Computed values

- Ni (space group Fm-3m, no. 225), W_{Ni}, x_W = 6.25%: PBEsol+SOC density of states within about 0.4 eV of the Fermi level 1.571 states/eV per atom, net spin moment of the cell 4.167 μB, largest spin moment on one atom 0.367 μB, largest orbital moment on one atom, in size 0.041 μB
- β-Ti3Au, Si_{Au}, site fraction 1/8: r²SCAN density of states within about 0.4 eV of the Fermi level 0.973 states/eV per atom
- Ta4Nb4AsP7 (space group Cm), neutral Nb vacancy (site 4 of 4), 32-atom cell: HSEsol density of states within about 0.4 eV of the Fermi level 0.276 states/eV per atom
- Cu6InO8 (space group Fm-3m, no. 225), C_{O}, x_C = 12.5%: r²SCAN density of states within about 0.4 eV of the Fermi level 0.387 states/eV per atom
- La4Cu2O (space group I4/mmm, no. 139), F_{O}, site fraction 1/5: r²SCAN density of states within about 0.4 eV of the Fermi level 0.767 states/eV per atom
- La5Sn3Br (space group P6_3/mcm, no. 193), neutral V_{La} (7-fold site), 36-atom simulation cell: r2SCAN+rVV10 density of states within about 0.4 eV of the Fermi level 0.691 states/eV per atom
- C14 NbCo2 (space group P6_3/mmc, no. 194), Ta_{Nb}, site fraction 1/12: r²SCAN density of states within about 0.4 eV of the Fermi level 1.145 states/eV per atom, spin polarisation near the Fermi level -19.82 %, net spin moment of the cell 45.47 μB, largest spin moment on one atom 1.802 μB
- TaFe4Zn (space group F-43m, no. 216), neutral V_{Ta}, 24-atom simulation cell: GGA-PBEsol density of states within about 0.4 eV of the Fermi level 0.847 states/eV per atom, spin polarisation near the Fermi level -7.59 %, net spin moment of the cell 24.54 μB, largest spin moment on one atom 1.706 μB